1. K$_{5}$Ni$_{6}$O$_{12}$ (P1): r²SCAN+U (remark: the magnetic order is undecided) largest atomic moment 0.94 μB, magnetisation 0.03 T, lead of parallel spins over the best other order -18 meV per magnetic atom
2. MnPd$_{3}$ (P6$_{3}$/mmc): r²SCAN largest atomic moment 4.20 μB, magnetisation 0.98 T, size of the spin polarisation at Fermi level 68 %, lead of parallel spins over the best other order 11 meV per magnetic atom; vs measured: MnPd3 (phase not stated): ordered moment = 4 μB (for Mn, neutron diffraction)
3. Be$_{4}$O$_{7}$SrTc (P6$_{3}$mc): r²SCANh largest atomic moment 1.77 μB, magnetisation 0.00 T, lead of parallel spins over the best other order -17 meV per magnetic atom
4. B$_{2}$GeO$_{6}$V (R$\bar{3}$): r²SCAN+U largest atomic moment 2.32 μB, magnetisation 0.00 T, lead of parallel spins over the best other order -4 meV per magnetic atom